Simulation summary

compound  case  functional  remark  conduction band minimum below the vacuum level [eV]
InTe  2D slab, in the InSe lattice  r2SCAN  -  3.58
SnSe  2D slab  WC  -  3.58
SnPtS2Se2  2D slab  HSE03  -  4.62
GaS  2D slab, ε_yy = +1.5%, other strain components zero, y in-plane and ⊥ shortest lattice vector  PBE  -  3.61
WSeTe  sheet  WC  doubtful  3.85
MoO3  2D slab, in-plane strain: +2.25%, biaxial  HSE06@PBE  -  6.12
MoTe2  sheet  RPBE  -  3.78
PbBr2  2D slab  PBE  -  4.29
Sb2OS2  sheet, +4.8% uniaxial strain in its plane, at right angles to a shortest lattice vector  LDA  -  3.68
BiSb5Se9  2D slab  PBEsol  -  4.96
ordered Mg0.5Cd0.5Cl2  2D slab  r2SCAN  -  3.19
ZrPtS4  2D slab, uniaxial strain of -2% in the sheet plane, transverse to the shortest primitive vector  PBE  -  5.23
CoNiBr4  2D slab  r2SCAN  -  5.22
As2Te3  sheet, +1.6% biaxial strain in its plane  r2SCAN+D3(BJ)  -  4.29
BiPN2F2  2D slab  PBEsol  -  2.73
HfSe2  2D slab  HSEsol  -  4.84
SbI3  2D slab, in-plane strain: +0.8%, biaxial  PBEsol  -  3.96
GeAs2STe3  2D slab  PBE  doubtful  4.60
ordered NbMo0.5W0.5S4  2D slab, in-plane strain: -1%, biaxial  LDA  -  6.11
Ge2PtS3Se3  2D slab, in-plane strain: +0.5%, biaxial  HSE06@PBE  doubtful  4.85
As2S3  2D slab, uniaxial strain of -1% in the sheet plane, transverse to the shortest primitive vector  PBE+D4  -  3.76
ZrSeS  2D slab  RPBE  -  5.07
InGa5Te6  sheet, -2.4% biaxial strain in its plane  r2SCAN  -  3.40
ordered W0.5Mo0.5SSe  2D slab  PBE  -  4.00